Computed values

| Crystal | Symmetry | Case | Theory | Remark | Result |
|---|---|---|---|---|---|
| W2TiMoSe8 | Pmm2, no. 25 | Te_{Se} (next to 1 Ti and 2 W), 1-in-16 replacement | rVV10 | doubtful: the average over energy may be far from the value at the Fermi level itself, and can even change the other way | density of states within about 0.4 eV of the Fermi level 0.366 states/eV per atom |
| ordered Nb2W2.5Mo0.5 | P4/mmm, no. 123 | Ta_{Nb} (site 1 of 2), 12.5% Ta doping | r²SCAN | - | density of states within about 0.4 eV of the Fermi level 0.563 states/eV per atom |
| Ta5Te2 | - | two-dimensional structure | optB88-vdW | - | density of states within about 0.4 eV of the Fermi level 0.711 states/eV per atom |
| L10 TiAl | - | Ta_{Ti}, 1-in-16 replacement | r²SCAN | - | density of states within about 0.4 eV of the Fermi level 0.781 states/eV per atom |
| Mg2ZrFeRh4 | P4/mmm, no. 123 | Cd_{Mg} (site 2 of 2), 1-in-8 replacement | r²SCAN | - | density of states within about 0.4 eV of the Fermi level 0.271 states/eV per atom; spin polarisation near the Fermi level 2.44 %; net spin moment of the cell 17.16 μB; largest spin moment on one atom 3.500 μB |
| Zr4RhGa | I422, no. 97 | neutral O_{i}, 24-atom supercell | HSE06 | - | density of states within about 0.4 eV of the Fermi level 0.763 states/eV per atom |
| MgNiZn11 | P-1, no. 2 | neutral O_{i}, 26-atom supercell | AM05 | - | density of states within about 0.4 eV of the Fermi level 0.278 states/eV per atom |
| Mo2CrPtN | P4/mmm | neutral N vacancy, 30-atom cell | GGA-PBEsol | - | density of states within about 0.4 eV of the Fermi level 0.915 states/eV per atom; spin polarisation near the Fermi level -1.10 %; net spin moment of the cell 3.33 μB; largest spin moment on one atom 0.989 μB |
| Hf4VC5 | I4/mmm, no. 139 | neutral Va_{Hf} (site 2 of 2), 50-atom supercell | rev-vdW-DF2 | - | density of states within about 0.4 eV of the Fermi level 0.317 states/eV per atom |
| In3B2P2As3 | Cm, no. 8 | - | r²SCAN+SOC | - | density of states within about 0.4 eV of the Fermi level 0.041 states/eV per atom |
| Mg2Y3In | P-3m1, no. 164 | Cd_{In}, 16.7% Cd doping | r²SCAN+SOC | - | density of states within about 0.4 eV of the Fermi level 0.793 states/eV per atom |
| Sc3CoAl3Sn2 | P31m, no. 157 | - | AM05 | - | density of states within about 0.4 eV of the Fermi level 0.467 states/eV per atom |
| MgLa2NbO6 | R-3 | - | HSE03+SOC | - | density of states within about 0.4 eV of the Fermi level 0.260 states/eV per atom |
| ordered Zr0.25Ti0.75Pd3 | P4/mmm, no. 123 | - | r²SCAN | - | density of states within about 0.4 eV of the Fermi level 0.763 states/eV per atom |
| Hf4AuSnN2 | P-6m2, no. 187 | neutral Hf_{Sn}, 32-atom supercell | GGA-PBEsol | - | density of states within about 0.4 eV of the Fermi level 0.428 states/eV per atom |
| LaPdAuSn2 | P4/nmm, no. 129 | - | HSEsol | - | density of states within about 0.4 eV of the Fermi level 0.344 states/eV per atom |
| MnCo2Sn | P4/mmm, no. 123 | neutral Va_{Mn}, 32-atom supercell | GGA-PBEsol | - | density of states within about 0.4 eV of the Fermi level 0.754 states/eV per atom; spin polarisation near the Fermi level 23.96 %; net spin moment of the cell 33.19 μB; largest spin moment on one atom 3.141 μB |
| Ti2Ir2In | P4/mbm, no. 127 | neutral In_{Ir}, 40-atom supercell | GGA-PBEsol | - | density of states within about 0.4 eV of the Fermi level 0.585 states/eV per atom |
| YScB4 | P6/mmm, no. 191 | neutral Y_{Sc}, 24-atom supercell | LDA | - | density of states within about 0.4 eV of the Fermi level 0.327 states/eV per atom |
| Co3NiAs3S5 | R3 | Zn substituting for Co, 1 in 6 | r²SCAN | - | density of states within about 0.4 eV of the Fermi level 0.432 states/eV per atom |
| ZrTi2NiSi4 | Pm, no. 6 | vanadium-on-Zr substitution, 1-in-4 replacement | HISS | doubtful: the average over energy may be far from the value at the Fermi level itself, and can even change the other way | density of states within about 0.4 eV of the Fermi level 0.362 states/eV per atom |
| Hf3Rh2NiInAl2 | Cm, no. 8 | neutral Hf_{Al}, 27-atom supercell | GGA-PBEsol | - | density of states within about 0.4 eV of the Fermi level 0.508 states/eV per atom |
| Zn2SnAs3 | Cc, no. 9 | neutral Va_{Sn}, 36-atom supercell | r²SCAN | - | density of states within about 0.4 eV of the Fermi level 0.327 states/eV per atom |
| GeSiC | I-4m2 | - | optB86b-vdW | - | density of states within about 0.4 eV of the Fermi level 0.139 states/eV per atom |
| Ti2VGe6 | C222, no. 21 | - | vdW-DF3-opt2 | - | density of states within about 0.4 eV of the Fermi level 0.432 states/eV per atom |
| ordered Ta0.25Nb0.75Se0.25S2.75 | Pm, no. 6 | - | rev-vdW-DF2 | - | density of states within about 0.4 eV of the Fermi level 0.228 states/eV per atom; energy of mixing from Ta4SeS11 and Nb4SeS11 in the Pm structure 2.300 meV/atom |
| beta-LiSn | - | neutral Va_{Sn} (site 1 of 2), 24-atom supercell | r²SCAN | - | density of states within about 0.4 eV of the Fermi level 0.301 states/eV per atom |
| HfTe2 | P-3m1, no. 164 | Ta_{Hf}, biaxial ε∥ = -2.4% on (0001), 25% Ta | optB88-vdW | - | density of states within about 0.4 eV of the Fermi level 0.391 states/eV per atom |
| Ra2SrPtO6 | Fm-3m, no. 225 | Lu_{Ra}, 1-in-8 replacement | GGA-PBEsol | - | density of states within about 0.4 eV of the Fermi level 0.606 states/eV per atom |
| InGaP2 | P4/mmm | - | GGA-PBEsol | - | density of states within about 0.4 eV of the Fermi level 0.460 states/eV per atom; energy of mixing from InP and GaP in the Fm-3m structure 49.61 meV/atom |
| VWCr2 | P4/mmm, no. 123 | Bi_{W}, 1-in-8 replacement | optB86b-vdW | - | density of states within about 0.4 eV of the Fermi level 0.775 states/eV per atom |
| CrV2WN4 | P-6m2 | neutral N vacancy (next to 3 Cr and 3 V), 32-atom cell | r²SCAN | - | density of states within about 0.4 eV of the Fermi level 0.441 states/eV per atom |